Calculated properties

With PBEsol, we obtain for a sheet of ordered SnS0.5Se1.5 (remark: doubtful: the cells may differ in a second way, such as a distortion that only some of them made, so their differences needn't come from the stated change) an in-plane ⟨Y_2D⟩ of 63.15 N/m.
Calculations on a sheet of BP with r2SCAN+D3(BJ) yield an in-plane ⟨Y_2D⟩ of 144.7 N/m.
With LDA, we obtain for a sheet of WS2 an in-plane ⟨Y_2D⟩ of 153.4 N/m.
With PET-OMAD-S (machine-learned potential), we obtain for a sheet of LiAlBr4 an in-plane ⟨Y_2D⟩ of 27.66 N/m.
Calculations on a sheet of LiO4Cl with SevenNet-0 (machine-learned potential) yield an in-plane ⟨Y_2D⟩ of 21.15 N/m.
With PBE, we obtain for a sheet of InBiPI an in-plane ⟨Y_2D⟩ of 41.35 N/m.
With PET-MAD-S 1.6 (machine-learned potential), we obtain for a sheet of GeSe (remark: doubtful: it relaxed to a cell whose proportions differ from the given one's by over 8%) an in-plane ⟨Y_2D⟩ of 24.99 N/m.
Calculations on a sheet of ordered GaTe0.5Se0.5 with PET-OMAD-S (machine-learned potential) yield an in-plane ⟨Y_2D⟩ of 59.38 N/m.
With SevenNet-0 (machine-learned potential), we obtain for a sheet of SnSb2Te4 an in-plane ⟨Y_2D⟩ of 38.54 N/m.
With PBEsol, we obtain for a sheet of SbOBr an in-plane ⟨Y_2D⟩ of 96.38 N/m.
With PBE, we obtain for a sheet of CdSe an in-plane ⟨Y_2D⟩ of 53.58 N/m.
With PBE, we obtain for a sheet of ZrSeTe an in-plane ⟨Y_2D⟩ of 53.19 N/m.
Calculations on a sheet of PtSe2 with PET-OMat-S (machine-learned potential) yield an in-plane ⟨Y_2D⟩ of 54.98 N/m.
With PET-OMat-S (machine-learned potential), we obtain for a sheet of Sn2GeSe6 an in-plane ⟨Y_2D⟩ of 51.71 N/m.
Calculations on a sheet of ZrSSe with rev-vdW-DF2 yield an in-plane ⟨Y_2D⟩ of 70.86 N/m.
Calculations on a sheet of InBCO with PBEsol yield an in-plane ⟨Y_2D⟩ of 180.9 N/m.
Calculations on a sheet of WTe2 with Stillinger-Weber (force field) yield an in-plane ⟨Y_2D⟩ of 83.74 N/m.
With LDA, we obtain for a sheet of InTe an in-plane ⟨Y_2D⟩ of 46.39 N/m.
Calculations on a sheet of PbBr2 with PBE yield an in-plane ⟨Y_2D⟩ of 14.35 N/m.
With PET-OMAD-S (machine-learned potential), we obtain for a sheet of PbI2 an in-plane ⟨Y_2D⟩ of 10.28 N/m.
Calculations on a sheet of GeS with PET-OMAD-S (machine-learned potential) (remark: doubtful: it relaxed to a cell whose proportions differ from the given one's by over 8%) yield an in-plane ⟨Y_2D⟩ of 31.55 N/m.
With CHGNet 0.3.0 (machine-learned potential), we obtain for a sheet of MoSe2 an in-plane ⟨Y_2D⟩ of 82.38 N/m.
With PET-OMat-S (machine-learned potential), we obtain for a sheet of BiTeI an in-plane ⟨Y_2D⟩ of 24.00 N/m.
With LDA, we obtain for a sheet of ordered SnS0.5Se0.5 an in-plane ⟨Y_2D⟩ of 38.21 N/m.
With PET-MAD-S 1.6 (machine-learned potential), we obtain for a sheet of CaSnF2I2 an in-plane ⟨Y_2D⟩ of 53.91 N/m.
Calculations on a sheet of MoSSe with PBE yield an in-plane ⟨Y_2D⟩ of 115.3 N/m.
With MACE-MPA-0 (machine-learned potential), we obtain for a sheet of CdH2O2 an in-plane ⟨Y_2D⟩ of 36.92 N/m.
With PBEsol, we obtain for a sheet of HfSSe an in-plane ⟨Y_2D⟩ of 74.67 N/m.
Calculations on a sheet of Hf3SnS8 with SevenNet-l3i5 (machine-learned potential) yield an in-plane ⟨Y_2D⟩ of 59.35 N/m.
With PET-OMat-S (machine-learned potential), we obtain for a sheet of InSe an in-plane ⟨Y_2D⟩ of 21.60 N/m.
With PBEsol, we obtain for a sheet of MgAl2Se4 an in-plane ⟨Y_2D⟩ of 92.50 N/m.
Calculations on a sheet of GaTe with LDA yield an in-plane ⟨Y_2D⟩ of 62.40 N/m.